Simulation summary

We ran PBE+D3(BJ) on neutral antisite mercury on the germanium sublattice in Hg₂GeO₄ (Fddd) (28 atoms per supercell, pure elements as reference) and found that its formation energy is 6.75 eV. When a neutral Al vacancy in MgAl2 (I4/mmm) (27-atom cell, Mg-rich) is calculated with RPBE, the formation energy is 0.68 eV. We ran DFT-PBE on a neutral magnesium-site vacancy in ordered Mg₂Si₀.₂₅Ge₀.₇₅ (Pm3̄m) (24 atoms per supercell, pure elements as reference) (remark: doubtful) and found that its formation energy is 1.59 eV. We ran DFT-PBEsol on neutral interstitial copper in silicon dioxide (SiO₂) (C2) (O-rich limit, 36-atom supercell) and found that its formation energy is 3.89 eV. We ran SevenNet-l3i5 (machine-learned potential) on neutral antisite germanium on the zirconium sublattice (site 2 of 2) in Zr₂GeSiO₈ (I4̄) (24 atoms per supercell, pure elements as reference) and found that its formation energy is 8.00 eV. When neutral interstitial nitrogen in body-centered cubic molybdenum (32 atoms per supercell, pure elements as reference) is calculated with r2SCAN+D3(BJ)-ATM (remark: doubtful), the formation energy is 0.51 eV. When a neutral magnesium-site vacancy (site 2 of 3) in Mg₃Zn₄O₇ (R3m) (42 atoms per supercell, pure elements as reference) is calculated with PBE+D3 (remark: doubtful: it includes the strain energy of another functional's geometry), the formation energy is 8.60 eV. When a neutral nitrogen-site vacancy (next to 1 Al and 3 Ga) in GaAlNP (P3m1) (36 atoms per supercell, pure elements as reference) is calculated with DFT-PBE, the formation energy is 3.01 eV. We ran DFT-PBE on a neutral Ta-on-Al antisite (site 2 of 2) in D022 TaAl3 (I4/mmm) (36-atom cell, Ta-rich) and found that its formation energy is 1.10 eV. When a neutral Cu vacancy in NiCuAl2 (P4/mmm) (32-atom cell, from the pure elements) is calculated with DFT-PBE, the formation energy is 0.43 eV. When a neutral silicon-site vacancy (site 1 of 4) in GeSi₄C₄Sn (P3m1) (30 atoms per supercell, pure elements as reference) is calculated with DFT-PBE, the formation energy is -1.65 eV. When a neutral indium-site vacancy in ordered Sc₀.₇₅In₀.₂₅N (Pmmm) (32 atoms per supercell, pure elements as reference) is calculated with DFT (LDA), the formation energy is 5.00 eV. We ran PW91 on neutral interstitial hydrogen in FeSi-type chromium monosilicide (Cr-rich limit, 32-atom supercell) (remark: doubtful: it includes the strain energy of another functional's geometry) and found that its formation energy is 0.26 eV. We ran rev-vdW-DF2 on a neutral F interstitial in 2H-MoTe2 (P63/mmc) (under +2% of biaxial strain in the (0001) plane, 24-atom cell, Te-rich) and found that its formation energy is -0.84 eV. We ran DFT-PBEsol on a neutral O vacancy (site 9 of 9) in La5YO9 (Cm) (30-atom cell, from the pure elements) and found that its formation energy is 6.48 eV. When neutral antisite selenium on the tellurium sublattice (site 1 of 2) in Mo₂SSeTe₂ (P3m1) (24 atoms per supercell, pure elements as reference) is calculated with optB88-vdW (remark: doubtful: it includes the strain energy of another functional's geometry), the formation energy is -1.09 eV. When a neutral gold-site vacancy (11-fold site) in Li₄Au₂SiSn (R3m) (32 atoms per supercell, pure elements as reference) is calculated with MACE-MPA-0 (machine-learned potential), the formation energy is 1.49 eV. When a neutral gallium-site vacancy (site 3 of 4) in Ga₂AlAs₂Sb (P1) (24 atoms per supercell, pure elements as reference) is calculated with DFT-PBE (remark: doubtful), the formation energy is 2.71 eV. When a neutral selenium-site vacancy (site 2 of 3) in a sheet of ordered GeS₀.₂₅Se₀.₇₅ (32 atoms per supercell, pure elements as reference) is calculated with DFT-PBEsol (remark: doubtful), the formation energy is 2.05 eV. We ran DFT-PBEsol on a neutral aluminum-site vacancy (site 3 of 3) in Zn₂InAl₃O₈ (P1) (28 atoms per supercell, pure elements as reference) and found that its formation energy is 11.49 eV. When a neutral nitrogen-site vacancy in willemite-II silicon nitride (Si-rich limit, 28-atom supercell) is calculated with rSCAN (remark: doubtful: it includes the strain energy of another functional's geometry), the formation energy is 3.85 eV. We ran DFT-PBEsol on a neutral P vacancy (5-fold site) in CuP2 (P21/c) (24-atom cell, P-rich) and found that its formation energy is 2.33 eV. We ran WC on a neutral vanadium-site vacancy in CV₂ (P3̄m1) (V-rich limit, 27-atom supercell) (remark: doubtful: it includes the strain energy of another functional's geometry) and found that its formation energy is 4.78 eV. When a neutral indium-site vacancy (site 1 of 4) in In₄GaAlAs₆ (P1) (36 atoms per supercell, pure elements as reference) is calculated with DFT (LDA), the formation energy is 3.18 eV. We ran PET-OMat-S (machine-learned potential) on neutral interstitial carbon in WC-type niobium mononitride (Nb-rich limit, 36-atom supercell) and found that its formation energy is 5.01 eV. When a neutral ruthenium-site vacancy (site 2 of 2) in Ru₄Ge₃C (R3) (32 atoms per supercell, pure elements as reference) is calculated with PET-OMat-S (machine-learned potential), the formation energy is 1.18 eV. We ran DFT-PBEsol on a neutral Ba vacancy in BaSr3 (Fm-3m) (32-atom cell, Ba-rich) and found that its formation energy is 0.88 eV. We ran DFT-PBE on a neutral oxygen-site vacancy (next to 1 Mg and 3 Zn) in ordered Mg₀.₅Zn₀.₅O (P3m1) (36 atoms per supercell, pure elements as reference) and found that its formation energy is 4.18 eV. We ran DFT (LDA) on neutral interstitial hydrogen in Al₂Ni (P3̄m1) (Ni-rich limit, 27-atom supercell) (remark: doubtful: it includes the strain energy of another functional's geometry) and found that its formation energy is -0.18 eV. When neutral interstitial oxygen in LiCu₃O₂ (R3̄m) (24 atoms per supercell, pure elements as reference) is calculated with vdW-DF-cx, the formation energy is -0.51 eV. When neutral antisite selenium on the sulfur sublattice (site 2 of 2) in ordered ZnS₀.₅Se₀.₅ (R3m) (32 atoms per supercell, pure elements as reference) is calculated with PET-MAD-S 1.6 (machine-learned potential), the formation energy is 0.29 eV. When a neutral aluminum-site vacancy in RuPd₄AlI₂ (I4/mmm) (32 atoms per supercell, pure elements as reference) is calculated with PET-OMat-S (machine-learned potential) (remark: doubtful: it includes the strain energy of another functional's geometry), the formation energy is 4.08 eV.